Computed values

Task: estimate the r2SCAN+rVV10 result for ZnBe3Te4 (I-42m).
Answer: formation energy -0.47 eV/atom